| Compound | Space group | Case | Method | Remark | Result |
|---|---|---|---|---|---|
| rhombohedral ordered Ge1.5Sn1.5N4 | R3, No. 146 | - | PBEsol | doubtful | harmonic average of the effective mass of holes over crystal directions 1.833 m_e |
| trigonal ordered SnS1.25Se0.75 | P3m1, No. 156 | - | PBE+D3(BJ) | doubtful: the gap is so narrow that the bands may be inverted | harmonic average of the effective mass of holes over crystal directions 0.594 m_e |
| tetragonal ordered Mg0.25Cd0.5Zn0.25S | I-4, No. 82 | - | GLLB-SC | - | harmonic average of the effective mass of holes over crystal directions 0.509 m_e |
| Pb2InNbO6 | Amm2 | -1% biaxial strain in the (100) plane | PBE | - | harmonic average of the effective mass of holes over crystal directions 0.778 m_e; E(ε) − E(0) 1.237 meV atom⁻¹; mean in-plane normal stress in the tension-positive convention -1.102 GPa |